Calculated properties

[PBEsol] HfTa4NbC6 (space group #156): DOS within ~0.4 eV of E_F = 0.302 states/eV per atom
[PBEsol] MnFePtCo (space group #99), +2.4% biaxial strain parallel to (100) (remark: doubtful): DOS within ~0.4 eV of E_F = 0.959 states/eV per atom, maximum local spin moment = 3.234 Bohr magnetons, elastic strain energy = 14.59 meV atom⁻¹, avg. in-plane stress (+ = tension) = 7.803 GPa